Simulation summary

Crystal, Symmetry, System, Theory, Remark, Result
Ag2S, Pn-3m, -, SevenNet-l3i5+D3(BJ) (machine-learned potential), -, highest Γ-point phonon frequency of the simulation cell 371.8 cm⁻¹
AlGa2As2Sb(11-20) slab, P3m1, 6.2-Å-thick slab, LDA, -, calculated direct band gap 0.358 eV
ordered Sn0.5Ge0.5C, R3m, -, PBE, -, compression modulus 140 GPa
AgNi(11-20) slab, P-6m2, 6.8-Å-thick slab, PBE, doubtful, magnetic moment per atom 0.27 μ_B/atom
ordered CuIn0.5Al0.5Se2, I-4, "neutral point defect Al_Cu (site 2 of 2), calculated in a cell of 32 atoms", PBEsol, -, average outward relaxation of the first-neighbor shell around the defect 0.031 Å; greatest distance moved by any host atom 0.260 Å
Al7CuCa2, Cmm2, -, PBEsol, -, electronic DOS in a window of about ±0.4 eV centered on the Fermi energy 0.272 states/eV per atom
CrGeTe2(001) slab, Pnnm, 8.1-Å-thick slab, PBEsol, -, WF 4.34 eV
ordered Sc0.5In0.5N, P4/mmm, -, SevenNet-0 (machine-learned potential), -, compression modulus 185 GPa